First-principles data

| crystal | space group | functional | remark | magnetic moment [μB/atom] |
|---|---|---|---|---|
| Ni<sub>8</sub>O<sub>9</sub> | No. 71 | r2SCAN+U | the magnetic order is undecided | 0.04 |
| ordered SrMg<sub>0.5</sub>Cd<sub>0.5</sub> | No. 225 | r2SCAN | - | 0.00 |